## rhombohedral Pb4CdS3Se2 (space group R3m)
DFT (PBEsol) results
remark: without LO-TO splitting
highest-frequency Γ mode without LO–TO splitting: 231 cm-1

## CsCuSe (space group Cmcm)
r2SCAN meta-GGA results
CBM effective mass: 0.38 m₀

## orthorhombic ordered Ta0.1875Nb0.8125 (space group Amm2)
HISS results
DOS within ~0.4 eV of E_F: 1.125 states/eV per atom

## KRb3AuBr2Cl (space group Pm)
MN12-SX results
calculated bandgap energy: 3.46 eV